formula  case  functional  remark  ⁶⁷Zn quadrupolar coupling constant C_Q [MHz]
amorphous InGaZnO4 of low density (5.24 g/cm³)  Zn atom (bonded to 4 O; 3.62 Å from the defect) at an O vacancy (charge 0; the missing O was bonded to 1 In, 1 Ga and 1 Zn; nearest metals In at 1.4 Å, Ga at 1.4 Å, Zn at 2.6 Å, Zn at 3.4 Å and Zn at 3.5 Å)  HSE06 on r2SCAN geometries  such values missed their lab check; a learned potential made the glass  38.6